{"compound": "rhombohedral PdCo3Si4", "space_group": "R3", "method": "DFT-r2SCAN", "bulk elastic modulus [GPa]": 224}
{"compound": "orthorhombic ZrNbCN", "space_group": "Pmma", "method": "DFT-r2SCAN", "average DOS within approximately ±0.2 eV of the Fermi level [states/eV per atom]": 0.214}